First-principles data

Q: What does EAM (force field) give for Al<sub>3</sub>Ti<sub>2</sub> (space group R-3m)?
A: The volume is 17 Å³ per atom.